Relaxed structures from a DFT study of the step Y-O-H* + HfCl4 → Y-O-HfCl3* + HCl (earlier: YCp3 binds at O-H and loses Cp as CpH, then H2O replaces the grafted group's Cp with OH, releasing CpH (twice)) on α-cristobalite SiO2(101) with 4.9 single silanols per nm²

They can include metastable forms, forms that only their symmetry keeps from distorting, and reference structures, such as a clean host or a free molecule. Many lattices were held, and may come from another functional. Learned potentials proposed many of the starting structures, and made any amorphous part.

A slab (17 H, 66 O, 32 Si and 1 Y atoms), relaxed in r2SCAN+rVV10 with the first 40 atoms held:
116
Lattice="12.8567 0 0 -2.0524 12.6918 0 0 0 22" pbc="T T F"
H 7.08 2.814 4.75
H 3.353 5.987 4.75
H -0.375 9.16 4.75
H 8.755 12.333 4.75
H 1.73 0.184 5.224
H 10.859 3.357 5.224
H 7.132 6.53 5.224
H 3.405 9.703 5.224
O 5.86 1.102 6.082
Si 6.589 2.542 6.105
O 2.133 4.275 6.082
Si 2.862 5.715 6.105
O 11.262 7.448 6.082
Si -0.866 8.888 6.105
O 7.535 10.621 6.082
Si 8.264 12.061 6.105
O 9.266 0.518 6.524
O 5.539 3.691 6.524
O 1.812 6.864 6.524
O 10.942 10.037 6.524
Si 2.254 0.294 6.593
O 0 2.816 6.648
Si 11.383 3.467 6.593
O 9.129 5.989 6.648
Si 7.656 6.64 6.593
O 5.402 9.162 6.648
Si 3.929 9.813 6.593
O 1.675 12.335 6.648
O 2.383 1.84 7.04
O 11.512 5.013 7.04
O 7.785 8.186 7.04
O 4.058 11.358 7.04
Si 5.232 0.017 7.095
Si 1.505 3.19 7.095
Si 10.634 6.363 7.095
Si 6.907 9.536 7.095
O 7.806 2.577 7.164
O 4.078 5.75 7.164
O 0.351 8.923 7.164
O 9.48 12.096 7.164
Si 9.106 1.721 7.595
O 10.409 2.674 7.617
Si 5.383 4.896 7.592
O 6.679 5.857 7.611
Si 1.65 8.062 7.604
O 2.951 9.022 7.613
Si 10.776 11.236 7.603
O -0.776 12.19 7.616
O 5.283 0.635 8.588
O 1.524 3.764 8.61
O 10.671 7.021 8.565
O 6.879 10.206 8.575
O 8.906 1.145 9.093
O 5.232 4.297 9.076
O 1.472 7.446 9.085
O 10.531 10.656 9.088
Si 4.509 0.442 9.984
O 9.225 5.343 9.958
Si 10.003 6.763 10.003
O 5.419 8.581 10.008
Si 6.242 9.966 10.036
O 1.658 11.737 9.978
O 0.042 2.172 10.115
Si 0.891 3.555 10.082
O 3.591 1.726 10.284
O 8.964 7.954 10.337
O -0.099 4.802 10.382
O 5.241 11.175 10.468
Si 9.411 1.377 10.611
Si 5.709 4.577 10.596
Si 1.951 7.712 10.613
Si 11.061 10.819 10.612
O -0.336 10.169 10.753
O 10.843 0.691 10.863
O 7.169 3.939 10.886
O 5.851 6.155 10.896
O 3.414 7.08 10.885
O 2.076 9.288 10.897
O 9.562 2.938 10.981
O -1.677 12.38 11.018
Si 8.719 4.313 11.106
O 11.157 6.775 11.135
Si 4.956 7.482 11.117
O 7.429 9.961 11.135
Si 1.183 10.629 11.105
O 5.628 0.427 11.202
Si 12.393 1.057 11.177
O 2.03 3.554 11.235
Si 3.431 2.776 11.539
O 4.628 3.873 11.545
Si -0.358 5.944 11.5
Si 8.736 9.071 11.487
Si 4.988 12.37 11.509
O 8.296 0.678 11.571
O 0.893 6.961 11.586
O 10.018 10.049 11.588
O 8.964 4.994 12.569
O 5.191 8.082 12.608
O 1.378 11.23 12.554
O 12.583 1.647 12.681
O 3.479 1.987 12.918
H 9.879 4.972 12.886
O -0.717 5.247 12.933
H 6.11 8.099 12.91
O 8.367 8.344 12.899
H 8.728 7.462 13.046
O 4.583 11.905 13.042
H -0.236 4.445 13.162
H 0.249 1.115 13.299
Y 4.333 0.091 13.618
H 5.174 11.395 13.603
H 2.263 1.489 13.989
O 1.956 0.652 14.422
H 1.969 0.8 15.374
O 2.751 12.662 15.591
H 2.923 12.433 16.501

A slab (17 H, 66 O, 32 Si and 1 Y atoms), relaxed in rev-vdW-DF2 with the first 40 atoms held:
116
Lattice="12.8567 0 0 -2.0524 12.6918 0 0 0 22" pbc="T T F"
H 7.08 2.814 4.75
H 3.353 5.987 4.75
H -0.375 9.16 4.75
H 8.755 12.333 4.75
H 1.73 0.184 5.224
H 10.859 3.357 5.224
H 7.132 6.53 5.224
H 3.405 9.703 5.224
O 5.86 1.102 6.082
Si 6.589 2.542 6.105
O 2.133 4.275 6.082
Si 2.862 5.715 6.105
O 11.262 7.448 6.082
Si -0.866 8.888 6.105
O 7.535 10.621 6.082
Si 8.264 12.061 6.105
O 9.266 0.518 6.524
O 5.539 3.691 6.524
O 1.812 6.864 6.524
O 10.942 10.037 6.524
Si 2.254 0.294 6.593
O 0 2.816 6.648
Si 11.383 3.467 6.593
O 9.129 5.989 6.648
Si 7.656 6.64 6.593
O 5.402 9.162 6.648
Si 3.929 9.813 6.593
O 1.675 12.335 6.648
O 2.383 1.84 7.04
O 11.512 5.013 7.04
O 7.785 8.186 7.04
O 4.058 11.358 7.04
Si 5.232 0.017 7.095
Si 1.505 3.19 7.095
Si 10.634 6.363 7.095
Si 6.907 9.536 7.095
O 7.806 2.577 7.164
O 4.078 5.75 7.164
O 0.351 8.923 7.164
O 9.48 12.096 7.164
Si 9.107 1.717 7.617
O 10.419 2.674 7.649
Si 5.384 4.891 7.614
O 6.689 5.858 7.644
Si 1.651 8.057 7.627
O 2.961 9.022 7.645
Si 10.777 11.231 7.626
O -0.766 12.19 7.648
O 5.284 0.641 8.603
O 1.535 3.774 8.621
O 10.679 7.032 8.576
O 6.885 10.215 8.587
O 8.883 1.131 9.121
O 5.221 4.277 9.104
O 1.458 7.427 9.115
O 10.512 10.644 9.12
Si 4.506 0.431 10.01
O 9.241 5.315 9.97
Si 10.001 6.76 10.019
O 5.428 8.555 10.023
O 1.671 11.702 10
O 0.061 2.133 10.117
Si 0.89 3.542 10.098
Si 6.239 9.961 10.055
O 3.56 1.709 10.316
O 8.932 7.942 10.348
O -0.137 4.777 10.394
O 5.208 11.163 10.482
Si 9.426 1.346 10.644
Si 5.729 4.548 10.631
Si 1.964 7.672 10.654
Si 11.07 10.786 10.651
O -0.325 10.103 10.762
O 10.859 0.624 10.862
O 7.192 3.877 10.907
O 5.907 6.133 10.942
O 3.434 7.014 10.905
O 9.616 2.912 11.033
O 2.117 9.255 10.962
Si 8.745 4.286 11.143
Si 1.193 10.594 11.144
O -1.631 12.351 11.083
O 5.622 0.44 11.248
Si 12.407 1.028 11.208
O 11.156 6.798 11.168
Si 4.976 7.454 11.153
O 7.424 9.981 11.176
O 2.02 3.568 11.277
Si -0.375 5.918 11.536
Si 8.72 9.053 11.527
O 8.312 0.652 11.631
Si 3.423 2.767 11.586
O 4.643 3.854 11.601
O 0.907 6.915 11.646
O 10.026 10.016 11.649
Si 4.982 12.355 11.552
O 8.976 4.993 12.611
O 1.354 11.21 12.604
O 12.554 1.656 12.715
O 5.197 8.07 12.654
H 9.904 4.969 12.931
O 8.323 8.302 12.937
O 3.464 1.976 12.979
O -0.774 5.2 12.967
H 6.128 8.082 12.961
H 8.667 7.396 13.061
O 4.559 11.877 13.092
H -0.337 4.352 13.164
H 0.241 1.145 13.354
H 5.141 11.327 13.643
Y 4.31 0.068 13.676
H 2.246 1.508 14.02
O 1.88 0.677 14.454
H 1.862 0.832 15.415
O 2.706 12.619 15.655
H 2.853 12.367 16.574

A slab (17 H, 66 O, 32 Si and 1 Y atoms), relaxed in PBEsol with the first 40 atoms held:
116
Lattice="12.8567 0 0 -2.0524 12.6918 0 0 0 22" pbc="T T F"
H 7.08 2.814 4.75
H 3.353 5.987 4.75
H -0.375 9.16 4.75
H 8.755 12.333 4.75
H 1.73 0.184 5.224
H 10.859 3.357 5.224
H 7.132 6.53 5.224
H 3.405 9.703 5.224
O 5.86 1.102 6.082
Si 6.589 2.542 6.105
O 2.133 4.275 6.082
Si 2.862 5.715 6.105
O 11.262 7.448 6.082
Si -0.866 8.888 6.105
O 7.535 10.621 6.082
Si 8.264 12.061 6.105
O 9.266 0.518 6.524
O 5.539 3.691 6.524
O 1.812 6.864 6.524
O 10.942 10.037 6.524
Si 2.254 0.294 6.593
O 0 2.816 6.648
Si 11.383 3.467 6.593
O 9.129 5.989 6.648
Si 7.656 6.64 6.593
O 5.402 9.162 6.648
Si 3.929 9.813 6.593
O 1.675 12.335 6.648
O 2.383 1.84 7.04
O 11.512 5.013 7.04
O 7.785 8.186 7.04
O 4.058 11.358 7.04
Si 5.232 0.017 7.095
Si 1.505 3.19 7.095
Si 10.634 6.363 7.095
Si 6.907 9.536 7.095
O 7.806 2.577 7.164
O 4.078 5.75 7.164
O 0.351 8.923 7.164
O 9.48 12.096 7.164
Si 9.11 1.721 7.613
O 10.418 2.675 7.637
Si 5.387 4.895 7.606
O 6.686 5.86 7.632
Si 1.653 8.059 7.623
O 2.957 9.024 7.633
Si 10.777 11.233 7.621
O -0.767 12.189 7.636
O 5.278 0.625 8.605
O 1.522 3.755 8.625
O 10.684 7.03 8.569
O 6.874 10.205 8.587
O 8.904 1.167 9.129
O 5.244 4.292 9.101
O 1.481 7.446 9.118
O 10.519 10.666 9.12
Si 4.497 0.441 10.01
O 9.221 5.34 9.954
Si 9.997 6.769 10.005
O 5.372 8.602 10.033
O 1.632 11.736 10.018
Si 0.885 3.541 10.105
Si 6.228 9.975 10.056
O 0.042 2.148 10.15
O 3.585 1.742 10.302
O 8.94 7.96 10.316
O -0.12 4.791 10.394
O 5.235 11.203 10.49
Si 5.716 4.599 10.628
Si 9.405 1.403 10.66
Si 1.941 7.709 10.665
Si 11.036 10.816 10.662
O -0.358 10.15 10.805
O 10.829 0.693 10.931
O 5.865 6.184 10.914
O 7.174 3.958 10.962
O 3.406 7.077 10.976
O 2.067 9.29 10.963
O 9.575 2.964 11.054
O 11.148 6.802 11.15
O -1.691 12.373 11.102
O 5.607 0.443 11.247
Si 8.731 4.349 11.157
Si 4.955 7.505 11.174
O 7.411 9.966 11.171
Si 1.16 10.632 11.162
Si 12.384 1.064 11.26
O 2.021 3.567 11.274
Si -0.385 5.931 11.524
Si 8.71 9.044 11.508
O 8.278 0.713 11.628
Si 3.434 2.793 11.566
O 4.625 3.903 11.587
O 0.879 6.942 11.639
O 9.995 10.025 11.641
Si 4.978 12.387 11.551
O 9.01 5.089 12.598
O 1.354 11.239 12.619
O 5.248 8.098 12.665
O 12.561 1.675 12.758
H 9.957 5.075 12.875
O -0.804 5.217 12.947
H 6.2 8.115 12.91
O 8.313 8.258 12.895
O 3.496 2.007 12.961
H 8.625 7.331 12.965
H -0.401 4.348 13.128
O 4.558 11.919 13.092
H 0.358 1.229 13.362
Y 4.326 0.096 13.642
H 5.138 11.368 13.642
H 2.311 1.557 13.859
O 1.817 0.785 14.312
H 1.782 0.976 15.265
O 2.632 12.662 15.622
H 2.716 12.393 16.544

A slab (3 Cl, 16 H, 1 Hf, 66 O, 32 Si and 1 Y atoms), relaxed in r2SCAN+rVV10 with the first 40 atoms held:
119
Lattice="12.8567 0 0 -2.0524 12.6918 0 0 0 23" pbc="T T F"
H 7.08 2.814 4.75
H 3.353 5.987 4.75
H -0.375 9.16 4.75
H 8.755 12.333 4.75
H 1.73 0.184 5.224
H 10.859 3.357 5.224
H 7.132 6.53 5.224
H 3.405 9.703 5.224
O 5.86 1.102 6.082
Si 6.589 2.542 6.105
O 2.133 4.275 6.082
Si 2.862 5.715 6.105
O 11.262 7.448 6.082
Si -0.866 8.888 6.105
O 7.535 10.621 6.082
Si 8.264 12.061 6.105
O 9.266 0.518 6.524
O 5.539 3.691 6.524
O 1.812 6.864 6.524
O 10.942 10.037 6.524
Si 2.254 0.294 6.593
O 0 2.816 6.648
Si 11.383 3.467 6.593
O 9.129 5.989 6.648
Si 7.656 6.64 6.593
O 5.402 9.162 6.648
Si 3.929 9.813 6.593
O 1.675 12.335 6.648
O 2.383 1.84 7.04
O 11.512 5.013 7.04
O 7.785 8.186 7.04
O 4.058 11.358 7.04
Si 5.232 0.017 7.095
Si 1.505 3.19 7.095
Si 10.634 6.363 7.095
Si 6.907 9.536 7.095
O 7.806 2.577 7.164
O 4.078 5.75 7.164
O 0.351 8.923 7.164
O 9.48 12.096 7.164
Si 9.107 1.723 7.6
O 10.411 2.675 7.617
Si 5.377 4.895 7.588
O 6.682 5.848 7.614
Si 1.652 8.062 7.599
O 2.951 9.023 7.614
Si 10.777 11.237 7.605
O -0.774 12.19 7.617
O 5.299 0.628 8.589
O 1.526 3.773 8.604
O 10.685 6.986 8.582
O 6.885 10.204 8.575
O 8.92 1.173 9.11
O 5.158 4.294 9.06
O 1.479 7.433 9.074
O 10.542 10.676 9.102
Si 4.518 0.431 9.98
O 9.246 5.324 10.014
Si 10.045 6.732 10.037
O 5.482 8.535 10.008
Si 6.266 9.943 10.043
O 1.654 11.732 9.968
O 0.07 2.157 10.106
Si 0.904 3.552 10.076
O 3.601 1.715 10.268
O -0.105 4.78 10.387
O 9.017 7.936 10.357
O 5.24 11.13 10.479
Si 9.406 1.374 10.641
Si 5.692 4.529 10.564
Si 1.992 7.706 10.588
Si 11.07 10.821 10.628
O 7.147 3.837 10.725
O 3.451 7.063 10.846
O -0.324 10.172 10.77
O 10.854 0.71 10.886
O 5.879 6.098 10.895
O 2.107 9.284 10.86
O 9.528 2.924 11.085
Si 8.651 4.286 11.1
Si 4.997 7.437 11.109
O 7.463 9.945 11.131
Si 1.209 10.614 11.092
O -1.68 12.375 11.077
O 5.622 0.383 11.211
Si 12.407 1.066 11.188
O 2.047 3.555 11.218
O 11.199 6.725 11.17
Si 3.429 2.753 11.536
Si -0.291 5.924 11.517
Si 8.763 9.052 11.502
Si 4.989 12.326 11.524
O 8.302 0.627 11.57
O 4.641 3.836 11.554
O 0.938 6.972 11.576
O 10.04 10.038 11.608
O 8.752 5.062 12.532
O 5.199 8.024 12.606
O 1.422 11.192 12.552
O -0.185 1.599 12.709
O 3.444 1.943 12.896
H -0.34 2.533 12.894
O -0.421 5.156 12.949
H 6.109 8.094 12.925
O 8.402 8.312 12.908
H 8.714 7.402 13
O 4.592 11.861 13.052
H 8.477 4.561 13.309
Y 4.305 0.147 13.571
H 0.006 5.563 13.705
H 5.265 11.569 13.686
H 1.536 0.759 13.953
H -0.388 11.926 14.056
Cl 7.171 2.685 14.255
O 2.04 0.055 14.397
O 5.311 0.299 15.491
Cl 6.513 12.058 15.612
Hf 6.931 1.043 15.938
Cl 6.875 1.912 18.098

A slab (3 Cl, 16 H, 1 Hf, 66 O, 32 Si and 1 Y atoms), relaxed in rev-vdW-DF2 with the first 40 atoms held:
119
Lattice="12.8567 0 0 -2.0524 12.6918 0 0 0 23" pbc="T T F"
H 7.08 2.814 4.75
H 3.353 5.987 4.75
H -0.375 9.16 4.75
H 8.755 12.333 4.75
H 1.73 0.184 5.224
H 10.859 3.357 5.224
H 7.132 6.53 5.224
H 3.405 9.703 5.224
O 5.86 1.102 6.082
Si 6.589 2.542 6.105
O 2.133 4.275 6.082
Si 2.862 5.715 6.105
O 11.262 7.448 6.082
Si -0.866 8.888 6.105
O 7.535 10.621 6.082
Si 8.264 12.061 6.105
O 9.266 0.518 6.524
O 5.539 3.691 6.524
O 1.812 6.864 6.524
O 10.942 10.037 6.524
Si 2.254 0.294 6.593
O 0 2.816 6.648
Si 11.383 3.467 6.593
O 9.129 5.989 6.648
Si 7.656 6.64 6.593
O 5.402 9.162 6.648
Si 3.929 9.813 6.593
O 1.675 12.335 6.648
O 2.383 1.84 7.04
O 11.512 5.013 7.04
O 7.785 8.186 7.04
O 4.058 11.358 7.04
Si 5.232 0.017 7.095
Si 1.505 3.19 7.095
Si 10.634 6.363 7.095
Si 6.907 9.536 7.095
O 7.806 2.577 7.164
O 4.078 5.75 7.164
O 0.351 8.923 7.164
O 9.48 12.096 7.164
Si 9.108 1.718 7.622
O 10.42 2.676 7.649
Si 5.378 4.891 7.609
O 6.691 5.849 7.646
Si 1.653 8.057 7.622
O 2.96 9.024 7.645
Si 10.778 11.232 7.628
O -0.765 12.191 7.648
O 5.298 0.634 8.604
O 1.528 3.784 8.615
O 10.693 6.998 8.593
O 6.886 10.214 8.588
O 8.905 1.154 9.139
O 5.147 4.273 9.086
O 1.466 7.411 9.102
O 10.525 10.661 9.132
Si 4.505 0.429 10.002
O 9.248 5.311 10.026
O 5.482 8.522 10.031
O 1.65 11.711 9.99
O 0.076 2.135 10.126
Si 0.898 3.552 10.095
Si 10.039 6.737 10.053
Si 6.258 9.948 10.064
O 3.567 1.715 10.288
O -0.142 4.773 10.402
O 8.986 7.939 10.365
O 5.21 11.136 10.496
Si 5.708 4.504 10.596
Si 2.004 7.675 10.623
Si 9.416 1.352 10.676
O 7.165 3.782 10.747
Si 11.078 10.791 10.666
O -0.315 10.11 10.786
O 10.863 0.652 10.909
O 5.929 6.081 10.927
O 3.465 7.001 10.868
O 2.152 9.262 10.902
O 9.579 2.91 11.125
Si 8.67 4.267 11.132
Si 5.013 7.414 11.146
Si 1.219 10.584 11.13
O -1.638 12.353 11.128
Si 12.42 1.042 11.226
O 11.187 6.748 11.211
O 7.454 9.973 11.172
O 5.601 0.4 11.259
O 2.038 3.585 11.256
Si 8.744 9.044 11.541
O 8.302 0.627 11.633
Si 3.417 2.753 11.575
O 4.655 3.823 11.61
Si -0.307 5.912 11.557
O 0.945 6.95 11.634
Si 4.974 12.325 11.571
O 10.046 10.018 11.67
O 8.757 5.057 12.574
O 1.411 11.165 12.603
O 5.199 8.001 12.658
O -0.189 1.586 12.762
O 3.419 1.933 12.944
H -0.362 2.529 12.942
O 8.356 8.282 12.945
O -0.455 5.118 12.99
H 8.668 7.358 13.025
H 6.12 8.078 12.98
O 4.565 11.852 13.107
H 8.497 4.543 13.361
Y 4.271 0.135 13.625
H -0.034 5.525 13.763
H 5.251 11.602 13.765
H 1.463 0.724 14.008
H -0.436 11.88 14.163
O 1.999 0.035 14.462
Cl 7.262 2.797 14.546
O 5.278 0.337 15.543
Cl 6.456 12.03 15.699
Hf 6.898 1.039 16.092
Cl 6.777 1.742 18.317

A slab (3 Cl, 16 H, 1 Hf, 66 O, 32 Si and 1 Y atoms), relaxed in PBEsol with the first 40 atoms held:
119
Lattice="12.8567 0 0 -2.0524 12.6918 0 0 0 23" pbc="T T F"
H 7.08 2.814 4.75
H 3.353 5.987 4.75
H -0.375 9.16 4.75
H 8.755 12.333 4.75
H 1.73 0.184 5.224
H 10.859 3.357 5.224
H 7.132 6.53 5.224
H 3.405 9.703 5.224
O 5.86 1.102 6.082
Si 6.589 2.542 6.105
O 2.133 4.275 6.082
Si 2.862 5.715 6.105
O 11.262 7.448 6.082
Si -0.866 8.888 6.105
O 7.535 10.621 6.082
Si 8.264 12.061 6.105
O 9.266 0.518 6.524
O 5.539 3.691 6.524
O 1.812 6.864 6.524
O 10.942 10.037 6.524
Si 2.254 0.294 6.593
O 0 2.816 6.648
Si 11.383 3.467 6.593
O 9.129 5.989 6.648
Si 7.656 6.64 6.593
O 5.402 9.162 6.648
Si 3.929 9.813 6.593
O 1.675 12.335 6.648
O 2.383 1.84 7.04
O 11.512 5.013 7.04
O 7.785 8.186 7.04
O 4.058 11.358 7.04
Si 5.232 0.017 7.095
Si 1.505 3.19 7.095
Si 10.634 6.363 7.095
Si 6.907 9.536 7.095
O 7.806 2.577 7.164
O 4.078 5.75 7.164
O 0.351 8.923 7.164
O 9.48 12.096 7.164
Si 9.109 1.722 7.613
O 10.418 2.675 7.638
Si 5.38 4.893 7.602
O 6.689 5.849 7.634
Si 1.655 8.061 7.619
O 2.958 9.027 7.634
Si 10.779 11.235 7.626
O -0.766 12.191 7.635
O 5.3 0.61 8.61
O 1.53 3.77 8.616
O 10.686 6.974 8.598
O 6.886 10.202 8.586
O 8.898 1.184 9.133
O 5.155 4.287 9.08
O 1.491 7.456 9.116
O 10.549 10.692 9.142
Si 4.508 0.428 10.007
O 5.454 8.545 10.037
O 1.63 11.732 10.019
O 0.049 2.151 10.118
Si 0.896 3.545 10.092
O 9.207 5.34 10.062
Si 10.037 6.737 10.061
Si 6.257 9.949 10.059
O 3.604 1.736 10.271
O -0.115 4.786 10.392
O 9.014 7.961 10.359
O 5.233 11.156 10.478
Si 5.681 4.536 10.595
Si 1.986 7.723 10.65
Si 9.396 1.394 10.667
Si 11.05 10.842 10.691
O 7.13 3.817 10.784
O 10.832 0.694 10.903
O 5.887 6.109 10.917
O 3.445 7.074 10.939
O -0.343 10.182 10.868
O 2.098 9.303 10.962
O 9.539 2.944 11.131
Si 12.377 1.093 11.242
Si 8.633 4.298 11.165
O 11.186 6.73 11.211
Si 5.004 7.452 11.17
O 7.447 9.967 11.164
Si 1.193 10.64 11.184
O -1.696 12.396 11.159
O 5.606 0.384 11.263
O 2.026 3.549 11.258
Si -0.301 5.912 11.548
Si 8.741 9.052 11.534
O 8.283 0.668 11.621
Si 3.421 2.751 11.563
O 4.62 3.859 11.6
O 0.924 6.974 11.632
Si 4.994 12.329 11.558
O 10.017 10.047 11.672
O 8.721 5.066 12.611
O 1.419 11.253 12.641
O 5.263 8.027 12.669
O -0.27 1.672 12.755
O 3.461 1.919 12.922
H -0.373 2.634 12.891
H 6.206 8.113 12.932
O 8.339 8.275 12.922
O -0.433 5.101 12.967
H 8.636 7.343 12.987
O 4.621 11.851 13.094
H 8.493 4.542 13.406
Y 4.458 0.215 13.587
H -0.098 5.544 13.761
H 5.329 11.779 13.784
H 0.112 11.834 13.95
H 1.742 0.591 14.35
O 0.282 12.549 14.612
Cl 7.881 3.281 15.32
O 5.587 0.746 15.354
Cl 6.609 12.194 15.479
Hf 7.172 1.2 16.171
Cl 6.876 1.229 18.473
